[r²SCAN on HSE06 geometries] monoclinic HfO₂ (P2₁/c), interstitial Li adjacent to Sc replacing Hf (Liᵢ–Sc_Hf), charge +1, spin 1/2, about C1 symmetry, nucleus: O with 1 Li at 2.07 Å, 2 Hf at 2.08 to 2.16 Å and 1 Sc at 2.10 Å, 2.62 Å from the atom with the most spin (remark: in a test radical the isotropic part was over 25% off the all-electron value): isotropic ¹⁷O hyperfine coupling a = -20.1 MHz, axial ¹⁷O hyperfine coupling b (A∥ = a + 2b) = -17.7 MHz
[PBEsol on HSE06 geometries] MgO (Fm3̄m), Os replacing Mg (OsMg), charge +2, spin 1, about D4h symmetry, nucleus: O with 6 Mg at 2.05 to 2.13 Å, 4.68 Å from the atom with the most spin, mean of 16 alike: isotropic ¹⁷O hyperfine coupling a = -0.26 MHz, axial ¹⁷O hyperfine coupling b (A∥ = a + 2b) = -0.23 MHz, quadrupole coupling eQVzz/h of ¹⁷O = -0.23 MHz, net spin on the atom (in its Voronoi cell) = 0.002 electrons
[DD-PBE0 on HSE06 geometries] hexagonal La2O3 (P-3m1), Zn on La's site, charge -2, spin 1/2, about Cs symmetry, nucleus: O with 1 Zn at 2.14 Å and 3 La at 2.40 to 2.43 Å, 2.14 Å from the atom with the most spin, mean of 3 alike (remark: this charge is never the stable one): isotropic ¹⁷O hyperfine coupling a = -55.6 MHz, axial ¹⁷O hyperfine coupling b (A∥ = a + 2b) = -6.07 MHz, quadrupole coupling eQVzz/h of ¹⁷O = -2.52 MHz, net spin on the atom (in its Voronoi cell) = 0.051 electrons
[PBEsol on HSE06 geometries] zircon-type HfSiO₄, F replacing O adjacent to B replacing Si (FO–BSi), charge -1, spin 1/2, about Cs symmetry, nucleus: O with 1 B at 1.46 Å and 2 Hf at 2.09 to 2.21 Å, 1.46 Å from the atom with the most spin, mean of 2 alike (remark: this charge is never the stable one): isotropic ¹⁷O hyperfine coupling a = -23.8 MHz, axial ¹⁷O hyperfine coupling b (A∥ = a + 2b) = -4.58 MHz, quadrupole coupling eQVzz/h of ¹⁷O = -3.63 MHz, net spin on the atom (in its Voronoi cell) = 0.040 electrons
[DD-PBE0 on HSE06 geometries] corundum (Al₂O₃), Pt replacing Al (PtAl), charge 0, spin 1/2, about C1 symmetry, nucleus: O with 3 Al at 1.80 to 1.92 Å and 1 Pt at 2.14 Å, 2.14 Å from the atom with the most spin: isotropic ¹⁷O hyperfine coupling a = -103 MHz, axial ¹⁷O hyperfine coupling b (A∥ = a + 2b) = -24.2 MHz, quadrupole coupling eQVzz/h of ¹⁷O = 2.58 MHz, net spin on the atom (in its Voronoi cell) = 0.138 electrons
[r²SCAN on HSE06 geometries] baddeleyite (ZrO₂), N replacing O adjacent to Ge replacing Zr (NO–GeZr), charge 0, spin 1/2, on the O site with 3 Zr at a mean 2.09 Å, about C1 symmetry, nucleus: O with 3 Zr at 2.05 to 2.17 Å, 2.81 Å from the atom with the most spin (remark: this charge is never the stable one; in a test radical the isotropic part was over 25% off the all-electron value): isotropic ¹⁷O hyperfine coupling a = -12.6 MHz, axial ¹⁷O hyperfine coupling b (A∥ = a + 2b) = -5.94 MHz
[DD-PBE0 on HSE06 geometries] rutile SnO₂, Au replacing Sn (AuSn), charge 0, spin 1/2, about C2h symmetry, nucleus: O with 2 Sn at 2.01 to 2.02 Å and 1 Au at 2.20 Å, 2.2 Å from the atom with the most spin, mean of 2 alike: isotropic ¹⁷O hyperfine coupling a = -103 MHz, axial ¹⁷O hyperfine coupling b (A∥ = a + 2b) = -35.2 MHz, quadrupole coupling eQVzz/h of ¹⁷O = 7.81 MHz, net spin on the atom (in its Voronoi cell) = 0.215 electrons
[r²SCAN on HSE06 geometries] hexagonal GeO₂, N replacing O adjacent to Al replacing Ge (NO–AlGe), charge 0, spin 1, about C1 symmetry, nucleus: O with 2 Ge at 1.73 to 1.74 Å, 2.68 Å from the atom with the most spin (remark: in a test radical the isotropic part was over 25% off the all-electron value): isotropic ¹⁷O hyperfine coupling a = -9.39 MHz, axial ¹⁷O hyperfine coupling b (A∥ = a + 2b) = -2.65 MHz
[r²SCAN on HSE06 geometries] alpha-quartz SiO₂, P replacing Si adjacent to Ga replacing Si (PSi–GaSi), charge +1, spin 1/2, about C1 symmetry, nucleus: O with 1 Si at 1.69 Å and 1 Ga at 1.92 Å, with the most spin (remark: HSE06, which gave the structure, may spread the hole too far; in a test radical the isotropic part was over 25% off the all-electron value): isotropic ¹⁷O hyperfine coupling a = -79.5 MHz, axial ¹⁷O hyperfine coupling b (A∥ = a + 2b) = -102 MHz
[DD-PBE0 on HSE06 geometries] cubic Y2O3 (Ia-3), Si on Y's site next to a vacancy of Y, charge -1, spin 1/2, on the Y site with 6 O at a mean 2.28 Å and the Y site with 6 O at a mean 2.28 Å, about C1 symmetry, nucleus: O with 1 Si at 1.68 Å and 3 Y at 2.53 to 2.87 Å, 2.72 Å from the atom with the most spin (remark: this charge is never the stable one): isotropic ¹⁷O hyperfine coupling a = -11.5 MHz, axial ¹⁷O hyperfine coupling b (A∥ = a + 2b) = -9.12 MHz, quadrupole coupling eQVzz/h of ¹⁷O = -4.08 MHz, net spin on the atom (in its Voronoi cell) = 0.050 electrons
[PBEsol on HSE06 geometries] HfZrO₄ (Pc), Co replacing Hf (CoHf), polar orthorhombic phase, Hf and Zr in alternate (001) planes, charge -3, spin 1, about C1 symmetry, nucleus: O with 1 Hf at 2.08 Å, 2 Zr at 2.11 to 2.17 Å and 1 Co at 2.35 Å, 2.35 Å from the atom with the most spin: isotropic ¹⁷O hyperfine coupling a = -12.6 MHz, axial ¹⁷O hyperfine coupling b (A∥ = a + 2b) = -2.77 MHz, quadrupole coupling eQVzz/h of ¹⁷O = 0.99 MHz, net spin on the atom (in its Voronoi cell) = 0.025 electrons
[DD-PBE0 on HSE06 geometries] beta-Ga₂O₃, Be replacing Ga (BeGa), charge +1, spin 1, on the Ga site with 4 O at a mean 1.84 Å, about C1 symmetry, nucleus: O with 3 Ga at 1.87 to 1.99 Å, 4.65 Å from the atom with the most spin (remark: a lower, rearranged state exists): isotropic ¹⁷O hyperfine coupling a = -23.8 MHz, axial ¹⁷O hyperfine coupling b (A∥ = a + 2b) = -17.4 MHz, quadrupole coupling eQVzz/h of ¹⁷O = 1.79 MHz, net spin on the atom (in its Voronoi cell) = 0.203 electrons